Simulation summary

orthorhombic W₁₁MoO₃₆ (space group Pmmm, no. 47) was studied in DFT-HSE06, where its electronic permittivity equals 6.09, its refractive index equals 2.47, its birefringence equals 0.135, its reflectance below the gap equals 0.179 and its electronic polarisability equals 108 Å³ per formula unit.
Within DFT-HSE06, rhombohedral Ca₂LaBiO₆ (space group R3̄, no. 148) is found to have an electronic permittivity of 3.87, a refractive index of 1.97, a birefringence of 0.002, a reflectance below the gap of 0.106 and an electronic polarisability of 18.0 Å³ per formula unit.
monoclinic Si₂TeSe₃ (space group Cm, no. 8) was studied in DFT-HSE06, where its electronic permittivity equals 5.11, its refractive index equals 2.26, its birefringence equals 0.507, its reflectance below the gap equals 0.150 and its electronic polarisability equals 24.9 Å³ per formula unit.
Within DFT-HSE06, FeRuTe4 (space group P2/m) is found to have an electronic permittivity of 14.9, a refractive index of 3.86, a birefringence of 0.583, a reflectance below the gap of 0.346 and an electronic polarisability of 26.2 Å³ per formula unit.